DFT results

When orthorhombic sodium perchlorate in #63 is calculated with r2SCAN+rVV10, the net moment is 0.00 μB/atom. When Bi2ScO4Cl in #123 is calculated with r2SCAN+rVV10, the bulk modulus is 89 GPa.